First-principles data

Within HSE06, the cesium iridium fluoride Cs2IrF6 (P-3m1, No. 164) is found to have a max. atomic spin moment ms of 0.635 μ_B. Within PBE, the manganese iron boride Mn3FeB3 (Cmcm, No. 63) is found to have a max. atomic spin moment ms of 2.030 μ_B.